Simulation summary

At the r²SCAN+rVV10//rev-vdW-DF2 level, Ir(Me-amd)(CO)2 adsorbed on Ir(111) precovered with 11.2 Al per nm² (1.61 nm² cell, Me-amd: N,N'-dimethylacetamidinate) (remark: the same calculation in rev-vdW-DF2 missed its lab check on clean surfaces; the surface itself rearranges; an adsorbed state may be short-lived; the search may have missed a lower arrangement of the layer; it binds differently on the clean surface) shows a change in adsorption energy from the clean surface (positive if weaker) of -0.69 eV.